First-principles data

ordered Zr$_{0.5}$Ti$_{0.5}$Si$_{2}$ in Amm2, (010) surface, 7.2 Å slab
functional: PBE
WF: 4.35 eV